DFT results

Ru2CoPt4Ti (space group P4/mmm) by PET-OMat-S (machine-learned potential) (remark: not the ground state) -> bulk modulus B_0 231 GPa
HfV5 (space group P2/m), at the lattice parameters of TiV5 by r²SCAN -> bulk modulus B_0 199 GPa
Zr2HfCu3 (space group P4/mmm) by PET-OMat-S (machine-learned potential) -> bulk modulus B_0 116 GPa
YSc2Si4 (space group Immm) by HSE -> bulk modulus B_0 106 GPa
CaInCuS3 (space group Cmcm) by MACE-MPA-0 (machine-learned potential) -> bulk modulus B_0 51 GPa
ZrPtPb (space group F-43m) by PET-OMAD-S (machine-learned potential) -> bulk modulus B_0 130 GPa
Cs2NbCl4I2 (space group I4/mmm) by PET-MAD-S 1.6 (machine-learned potential) -> bulk modulus B_0 12 GPa
ordered SrHf0.5Zr0.5P2 (space group P-1) by MACE-MPA-0 (machine-learned potential) -> bulk modulus B_0 79 GPa
TaCoNiAl (space group F-43m) by r²SCAN (remark: doubtful: a missing or small moment may come from starting with too little spin, or none) -> bulk modulus B_0 219 GPa
HfW3N4 (space group C2/m) by PET-MAD-S 1.6 (machine-learned potential) -> bulk modulus B_0 308 GPa
MgSc2O (space group R-3m) by SevenNet-l3i5 (machine-learned potential) -> bulk modulus B_0 115 GPa
titanium tritelluride (space group P4/mmm), at the lattice parameters of SnTe3 by r²SCAN -> bulk modulus B_0 31 GPa
KGaSiS4 (space group I-4) by GGA-PBEsol -> bulk modulus B_0 25 GPa
TiNi7 (space group P-6m2) by MEAM (force field) -> bulk modulus B_0 167 GPa
Sr2Au2Bi (space group Immm) by MACE-MPA-0 (machine-learned potential) (remark: doubtful: it relaxed to a cell whose proportions differ from the given one's by over 8%) -> bulk modulus B_0 38 GPa
NbZr2N (space group Immm) by MACE-MPA-0 (machine-learned potential) -> bulk modulus B_0 130 GPa
K9NTe3 (space group Pm-3m) by r²SCAN -> bulk modulus B_0 17 GPa
zinc tetracyanidoborate (space group P-3m1) by PET-MAD-S 1.6+D3(BJ) (machine-learned potential) -> bulk modulus B_0 21 GPa
NaAgTlPO4 (space group I-4) by MACE-MPA-0 (machine-learned potential) -> bulk modulus B_0 54 GPa
Cu2CdPbTe4 (space group I-42m) by PET-OMat-S (machine-learned potential) -> bulk modulus B_0 42 GPa
CoNiAg2 (space group P-6m2) by MACE-MPA-0 (machine-learned potential) -> bulk modulus B_0 125 GPa
Sc3CrN (space group Pm-3m) by GGA-PBEsol (remark: not the ground state) -> bulk modulus B_0 99 GPa
Au5PbGe (space group P4/mmm) by DFT-LDA -> bulk modulus B_0 130 GPa
Sc3HfCd4 (space group P4/mmm) by HSE -> bulk modulus B_0 79 GPa
Ti2S (space group P63/mmc) by PET-MAD-S 1.6 (machine-learned potential) -> bulk modulus B_0 125 GPa
La2PdCuSb2O2 (space group P-4m2) by MACE-MPA-0 (machine-learned potential) -> bulk modulus B_0 74 GPa
TiVWCo9 (space group R3m) by PET-OMat-S (machine-learned potential) -> bulk modulus B_0 211 GPa
WC-type vanadium(IV) carbide by r²SCAN -> bulk modulus B_0 288 GPa
Nb2W4C3N3 (space group P3m1) by r²SCAN -> bulk modulus B_0 363 GPa
ZrCoNiCu (space group Pmmm), at the lattice parameters of TiCoNiCu by r²SCAN -> bulk modulus B_0 289 GPa
SnSeS (space group P-4m2) by r2SCAN+D3(BJ) -> bulk modulus B_0 28 GPa
Fe2GaC (space group P-6m2) by GGA-PBEsol -> bulk modulus B_0 206 GPa